DFT results

Ge(111), with one H on each top Ge atom, after replacing 7.2 H per nm² by I, 1.25 nm² cell by HSE06//r2SCAN+rVV10 (remark: r2SCAN+rVV10 missed its lab check on level shifts) => shift of the vacuum level from the unmodified surface (against the potential deep in the slab) 0.80 eV
gas-phase reaction Sn(NMe2)4 → SnH(NMe2)3 + MeN=CH2 by ωB97M-V//PBE0-D3(BJ) (remark: not checked against measurements) => reaction enthalpy at 298 K 96.0 kJ/mol, Gibbs energy of reaction at 298 K and 1 bar 40 kJ/mol, Gibbs energy of reaction at 500 K and 1 bar 0.0 kJ/mol, Gibbs energy of reaction at 700 K and 1 bar -39 kJ/mol
reaction SnOF(g) → SnF(g) + O(g) by r2SCAN-D4//ωB97X-D3(BJ) (remark: not checked against measurements) => bond dissociation energy at 0 K 3.62 eV
gas-phase dissociative electron attachment e⁻ + SiH3(dmp) → SiH3⁻ + dmp, dmp: 3-dimethylaminopropyl by CCSD(T)//ωB97X-D3(BJ) (remark: not checked against measurements) => thermochemical threshold energy at 0 K 2.29 eV
the gas-phase ligand exchange TiI4 + Si2H6 → TiHI3 + SiH3SiH2I by r2SCAN-D4//ωB97X-D3(BJ) (remark: not checked against measurements) => reaction enthalpy at 298 K 102.3 kJ/mol
gas-phase reaction SnCl2(py) → SnCl2 + pyridine, py: pyridine by CCSD(T)//PBE0-D3(BJ) (remark: not checked against measurements) => bond dissociation enthalpy at 298 K 97.5 kJ/mol
Au adatom on a freestanding 1T-phase SnS<sub>2</sub> monolayer by rev-vdW-DF2 (remark: such values missed their lab check) => transition level above valence band (+2/+1) -0.90 eV, transition level below conduction band (+2/+1) 2.38 eV, transition level relative to the vacuum level (+2/+1) -7.84 eV, transition level above valence band (+1/0) 1.00 eV, transition level below conduction band (+1/0) 0.48 eV, transition level relative to the vacuum level (+1/0) -5.94 eV
melt-quenched amorphous InGaZnO<sub>4</sub> (quench rate 3 K/ps), O atom (bonded to 1 In, 1 Ga and 1 Zn; 2.90 Å from the defect) at an O vacancy (charge 0; the missing O was bonded to 1 In, 1 Ga and 2 Zn; nearest metals Zn at 1.4 Å, Zn at 1.7 Å, In at 2.3 Å, Ga at 2.7 Å and Ga at 3.1 Å) by HSE06 on r2SCAN geometries (remark: such values missed their lab check; a learned potential made the glass; includes a lasting rearrangement of the glass) => quadrupole coupling C_Q of ¹⁷O -4.53 MHz
free-standing (101) slab of polar orthorhombic (Pca21) Hf<sub>0.5</sub>Zr<sub>0.5</sub>O<sub>2</sub> with 8 cation layers, c-axis polarization, alternating hafnium and zirconium planes, uptake of 3 H<sub>2</sub>O per face, negative face gaining 1 H⁺ from the positive face, both per 37 Å² cell by one-shot HSE06 on r2SCAN+rVV10 orbitals and geometries (remark: not checked against measurements; some molecules are loosely bound and turn easily; sensitive to the arrangement of H) => change in ionisation energy from the bare film (from the bulk band edge, mean of both faces) -0.94 eV
first-order saddle point on the gas-phase ligand-exchange pathway from SiCl<sub>4</sub> + AlI<sub>3</sub> to SiCl<sub>3</sub>I + AlClI<sub>2</sub>, singlet reaction channel by ωB97X-D3(BJ) => magnitude of the imaginary frequency 77 cm-1, total Hirshfeld charge on the first reactant's atoms 0.00 e
cyclic CH<sub>2</sub>CHCHCHCHCH adsorbed on the Ir(111) surface by RPBE//rev-vdW-DF2 (remark: the same calculation in rev-vdW-DF2 missed its lab check) => formation energy (against CH4(g) and H2(g)) 6.48 eV
4H-silicon carbide, substitutional O on the C site adjacent to substitutional O on the C site, 4H polytype, charge -1, spin 1/2, on the hexagonal site of C and the hexagonal site of C, about C1 symmetry, nucleus: Si with 1 O at 1.86 Å and 3 C at 1.92 to 1.94 Å, with the most spin by r2SCAN on HSE06 geometries (remark: the isotropic part lacks core polarization) => isotropic ²⁹Si hyperfine coupling a -270 MHz, axial ²⁹Si hyperfine coupling b (A∥ = a + 2b) -24.6 MHz